compound  space group  functional  Pugh's ratio B/G  longitudinal acoustic velocity [km s⁻¹]  S-wave velocity VS [km s⁻¹]  Debye-averaged speed of sound [km s⁻¹]  Debye temperature TD [K]  glass limit of κ_lat [W/(m K)]
B4 Ce1 Os4  P4_2/n  DFT-r2SCAN  2.06  5.71  3.10  3.46  442  1.2